At the optB88-vdW//rev-vdW-DF2 level, the reaction NH3* → NH2* + H* on Ru(0001) precovered with 1.3 chd per nm² (1.59 nm² cell, chd: 1,3-cyclohexadiene) (remark: the same calculation in rev-vdW-DF2 missed its lab check on clean surfaces' barriers; the search may have missed a lower arrangement of the layer) shows an activation barrier from the adsorbed reactant of 1.20 eV and a reverse activation barrier from the separately adsorbed products of 1.37 eV.